HfO2-ZrO2 glass (molar ratio 93:7) was studied in r²SCAN+rVV10 (remark: a learned potential made the glass), where its density equals 9.265 g/cm^3, its tensile modulus equals 149.279 GPa, its mean coordination of the cations equals 6.540, its avg. bond length equals 2.111 Å and its energy of formation equals -3.724 eV per atom.